Al₈Co₃Ni₄Rh (space group No. 123) | DFT (PBEsol) | density of states within about 0.4 eV of the Fermi level: 0.507 states/eV per atom
ISbTa (space group No. 187) | PW91 | density of states within about 0.4 eV of the Fermi level: 0.752 states/eV per atom
C₄Ge₂Pb₃Si₃ (space group No. 156), uniaxially strained by -1% along [1-100] | rev-vdW-DF2 | density of states within about 0.4 eV of the Fermi level: 0.185 states/eV per atom | energy relative to the unstrained cell: 0.644 meV/atom | uniaxial stress, positive in tension: -1.280 GPa
Hf₂Te₈VZr (space group No. 164) | PBE+D3(BJ) | density of states within about 0.4 eV of the Fermi level: 0.454 states/eV per atom | spin polarisation near the Fermi level: 34.87 % | largest spin moment on one atom: 1.422 μB
Co2Ni5Al7 (space group P2/m) | DFT-LDA | density of states within about 0.4 eV of the Fermi level: 0.494 states/eV per atom
ordered W₀.₅Mo₀.₅STe (space group No. 6), uniaxially strained by +0.8% along [010] | PBE+D3(BJ) | density of states within about 0.4 eV of the Fermi level: 0.320 states/eV per atom | energy relative to the unstrained cell: 0.537 meV/atom | uniaxial stress, positive in tension: 0.979 GPa
Ti5Sn3 (space group P63/mcm), -2.4% biaxial strain in the (0001) plane | PW91 | density of states within about 0.4 eV of the Fermi level: 0.963 states/eV per atom
zirconium monosilicide (space group No. 65), optimized from a Cmmm geometry | revPBE | density of states within about 0.4 eV of the Fermi level: 0.531 states/eV per atom